Simulation summary

PBEsol predicts that Bi2RuTiO6 in R-3 has an energy of formation of -1.65 eV/atom.

PBE predicts that monoclinic ordered Sn0.25Si0.75O2 in C2/m (-1% uniaxial strain along [010]) has an energy relative to the unstrained cell of 1.382 meV/atom and a uniaxial stress, positive in tension of -4.815 GPa.

PBEsol predicts that orthorhombic ordered Si0.5Ge0.5 in Pmma (-0.8% uniaxial strain along [001]) has a longest distance from Ge to its first shell of neighbours of 2.439 Å and a mean transverse strain of 0.228 %.

PBE+U predicts that triclinic manganese cobalt oxide MnCo7O12 in P-1 has a lattice constant a of 6.151 Å, a lattice constant b of 6.154 Å and a lattice constant c of 6.157 Å.

PBE+D3(BJ) predicts that tetragonal tin cadmium oxide SnCdO2 in P4mm (at 4 GPa) (remark: doubtful: the gap is so narrow that the bands may be inverted) has a mean electron mass of 0.33 m_e.

PBE0@PBE gives orthorhombic ordered Ga0.5Al0.5N in Pmn21 a computed smallest direct gap of 4.943 eV.

rSCAN predicts that B1 LaP (remark: doubtful) has a density of states within about 0.2 eV of the Fermi level of 0.046 states/eV per atom.

PBE gives orthorhombic tin cadmium oxide Sn2CdO3 in Cmme (remark: doubtful: it includes the strain energy of another functional's geometry) an energy of formation of -1.07 eV/atom.

GFN1-xTB (tight binding) predicts that SnSi7C4Ge4 in P3m1 (-0.8% biaxial strain in the (0001) plane) has a computed band gap of 0.00 eV.

PET-OMat-S (machine-learned potential) gives hexagonal intermetallic Hf3Mo2Ga3 in P63/mcm a lowest optical phonon at the zone centre (negative if imaginary) of 60.87 cm⁻¹.

PBE gives Ge3Si3N8 in C2 (+3% biaxial strain in the (001) plane) a mean electron mass of 0.33 m_e.

PBEsol gives a sheet of WMoTe4 (+1.2% biaxial strain in its plane) an energy relative to the unstrained cell of 3.955 meV/atom and a mean in-plane stress, positive in tension of 1.508 N/m.